Computed values

1. GeSi3 (space group P3m1), at 0.5 GPa: TPSS electron effective mass 0.28 m₀
2. Mg3Zn3S5Te (space group P3m1): GLLB-SC electron effective mass 0.24 m₀
3. Ga3N3H2, sheet: GGA-PBE electron effective mass 0.51 m₀
4. KBiHf2O6 (space group Pmm2), -1.5% uniaxial strain along [010]: SCAN (remark: doubtful) electron effective mass 1.26 m₀
5. BaSrTi2O6 (space group #38): GGA-PBEsol electron effective mass 0.57 m₀
6. Rb2S3 (space group #36), biaxially strained by -0.5% in the (100) plane: GLLB-SC electron effective mass 0.74 m₀
7. SnCdS2, sheet, on the lattice of SnCdSe2: rSCAN electron effective mass 0.39 m₀
8. Y2Al3BN6 (space group Cm): r²SCAN electron effective mass 0.47 m₀
9. AlAsO4 (space group #113): GGA-PBEsol electron effective mass 0.34 m₀
10. Cd2Zn6S5Se3 (space group #156), biaxially strained by +0.5% in the (11-20) plane: GGA-PBE electron effective mass 0.13 m₀
11. K2AuCuO4 (space group Amm2): mBJ (remark: doubtful) electron effective mass 2.71 m₀
12. InS, sheet, uniaxially strained in-plane by +1.6%, normal to a shortest lattice vector, remaining dimensions unchanged: r2SCAN+D4 electron effective mass 0.25 m₀
13. InSe, sheet, -1.2% uniaxial strain in its plane, at right angles to a shortest lattice vector: GGA-PBE electron effective mass 0.18 m₀
14. KAgCl2 (space group #164): PW91 electron effective mass 0.39 m₀
15. Si2GeO6 (space group C222), +1.6% uniaxial strain along [100], other dimensions held: GGA-PBE electron effective mass 0.54 m₀
16. LuVS4 (space group #141), -1% uniaxial strain parallel to [110]: r²SCAN electron effective mass 0.60 m₀
17. cubic perovskite BaTiO3, under biaxial strain of +1.5% in the (001) plane, other dimensions fixed: optB88-vdW electron effective mass 0.61 m₀ [measured: unstrained BaTiO3 (phase not stated): electron mass = 10 m_e (smallest effective mass, slightly oxygen-deficient)]
18. ZrGeSiO6 (space group P2): GGA-PBE electron effective mass 0.79 m₀
19. rock-salt NaBr (space group Fm-3m): PBE+D3 electron effective mass 0.32 m₀
20. Cs2AgSbBr6 double perovskite: GGA-PBEsol electron effective mass 0.26 m₀
21. HfTi3O8 (space group #12), biaxially strained by -2% in the (100) plane: GGA-PBE (remark: doubtful) electron effective mass 0.88 m₀
22. KCO2 (space group #55), +1.5% [010]/[001] shear strain: GGA-PBE electron effective mass 1.47 m₀
23. demicheleite-(Br) (BiSBr), biaxially strained by +1.5% in the (100) plane: PBE+D3(BJ) electron effective mass 0.40 m₀
24. WMoSSe3 (space group #156), +1.5% [1-100]/[11-20] shear strain: GFN1-xTB (tight binding) (remark: doubtful) electron effective mass 0.87 m₀
25. Mg2ZnO3 (space group P-6m2): mBJ electron effective mass 0.44 m₀
26. RbSrI3 (space group #62): GGA-PBEsol electron effective mass 0.66 m₀
27. YScInN3 (space group #8), +4.5% [001]/[010] shear strain: mBJ electron effective mass 0.47 m₀
28. Ga2AlN3 (space group #156), at a pressure of 8 GPa: GGA-PBEsol electron effective mass 0.24 m₀
29. Mo2S3Te (space group #156), biaxially strained by -4.5% in the (0001) plane: r2SCAN+D3(BJ) electron effective mass 0.50 m₀
30. Pb3ZrSn2O9 (space group #99): optB88-vdW electron effective mass 0.36 m₀
31. MgZnO2 (space group #8), biaxially strained by +2% in the (010) plane: GLLB-SC electron effective mass 0.36 m₀
32. AlGa3P4 (space group P-43m): GGA-PBEsol electron effective mass 0.31 m₀